HSE predicts that monoclinic Ca5Si2N6 [C2/m] has a calculated band-gap energy of 3.5 eV.